First-principles data

Within PET-MAD-S 1.6 (machine-learned potential), Nb<sub>4</sub>Al<sub>2</sub>CN (P-3m1, #164) is found to have a heat of formation of -0.7 eV per atom. Within revPBE, TiSiC<sub>2</sub> (P3m1, #156) (remark: doubtful: it includes the strain energy of another functional's geometry) is found to have a heat of formation of -0.1 eV per atom. Within DFT-PBEsol, SrCdSi (P-6m2, #187) is found to have a heat of formation of -0.4 eV per atom. La<sub>2</sub>Bi (I4/mmm, #139) was studied in PET-OMAD-S (machine-learned potential), where its heat of formation equals -0.7 eV per atom. Hf<sub>3</sub>Ge (Pm-3n, #223) was studied in TPSS (remark: doubtful: it includes the strain energy of another functional's geometry), where its heat of formation equals -0.3 eV per atom. nickeline (NiAs) (P63/mmc) was studied in MACE-MPA-0 (machine-learned potential), where its heat of formation equals -0.3 eV per atom. When NiAs (P63/mmc) is measured, the formation enthalpy is -73.3 kJ/mol, or -0.38 eV/atom (298.15 K). ScInAl<sub>2</sub>N<sub>4</sub> (R3m, #160) was studied in PET-OMat-S (machine-learned potential), where its heat of formation equals -0.9 eV per atom. W<sub>7</sub>Mo (Pm-3, #200) was studied in PET-OMAD-S (machine-learned potential), where its heat of formation equals 0.1 eV per atom. Within DFT-PBEsol, RuCuAl (I4mm, #107) is found to have a heat of formation of -0.2 eV per atom. In<sub>2</sub>ScN<sub>3</sub> (P-3m1, #164) was studied in PET-OMAD-S (machine-learned potential), where its heat of formation equals -0.6 eV per atom. ZrTi2B6 (R-3m) was studied in DFT-PBE, where its heat of formation equals -1.0 eV per atom. Within PET-OMAD-S (machine-learned potential), GaInN<sub>2</sub> (I-42d, #122) is found to have a heat of formation of -0.3 eV per atom. Within DFT (LDA), C15 CaAl2 (Fd-3m) is found to have a heat of formation of -0.4 eV per atom. Experiment gives it a formation enthalpy of -100 kJ/mol, or -0.346 eV/atom. Within PET-OMAD-S (machine-learned potential), In<sub>4</sub>Sb<sub>3</sub>P (P-43m, #215) is found to have a heat of formation of -0.1 eV per atom. Al<sub>3</sub>PN<sub>2</sub> (I-4m2, #119) was studied in PET-OMat-S (machine-learned potential), where its heat of formation equals -0.9 eV per atom. Li2PtCl6 (Fm-3m) was studied in DFT-PBEsol, where its heat of formation equals -1.0 eV per atom.